First-principles data

TiMo in C2/m; r²SCAN; smallest separation between any molybdenum atom and another atom 2.559 Å
YGe2TaO6 in Fm-3m; MACE-MPA-0 (machine-learned potential); volume per atom 14.5 Å³/atom
NbP in I41md, +0.75% biaxial strain in the (100) plane; GGA-PBEsol; volume per atom 15.7 Å³/atom
SbAlO3 in P4mm, at 0.5 GPa; LDA; electron effective mass 0.32 mₑ